Calculated properties

Cu3Ga2AlO6 (C2/m) / DFT (LDA) / mean electron mass 0.52 m_e
33R-SiC (R3m) / DFT-PBE (remark: doubtful: the k-points may have missed a band edge, or a crossing of bands) / mean electron mass 0.50 m_e; vs lab value: SiC (phase not stated): electron mass 0.6 m_e (mean value)
CdSn2O3 (C2/m), +2.4% uniaxial strain along [010] / DFT-PBEsol / mean electron mass 0.47 m_e
O3-NaCoO2 / LDA (VWN) / mean electron mass 1.11 m_e
TiWO5 (Pmc2_1), +2% biaxial strain in the (001) plane, other dimensions held / DFT-PBE / mean electron mass 1.34 m_e
PbHfO2S (P4/mmm) / DFT-PBE (remark: doubtful) / mean electron mass 0.19 m_e
KCaCO3F (P-6m2), -2% biaxial strain in the (0001) plane / revTPSS / mean electron mass 0.60 m_e
Mg7PbSe6Te2 (Amm2) / DFT (LDA) / mean electron mass 0.67 m_e